Simulation summary

| Compound | Method | Remark | Enthalpy change of the reaction at 298 K [kJ mol⁻¹] | ΔrG (298 K, 1 bar) [kJ mol⁻¹] | ΔrG (500 K, 1 bar) [kJ mol⁻¹] | ΔrG (700 K, 1 bar) [kJ mol⁻¹] |
|---|---|---|---|---|---|---|
| the gas-phase reaction Al(OEt)3 + HF → AlF(OEt)2 + EtOH | ωB97M-V//PBE0-D3(BJ) | not checked against measurements | -45.0 | -57 | -67 | -77 |